- gaseous BMe2(CH2SiMe3)⁺, doublet, cation of: dimethyl(trimethylsilylmethyl)borane: ωB97X-D3(BJ) min. B-C distance (centre to ligand) 1.548 angstrom, maximum B–C distance (central atom to ligand) 1.594 angstrom, minimum bond angle θ(C–B–C) 106 degrees, largest C–B–C bond angle 129 degrees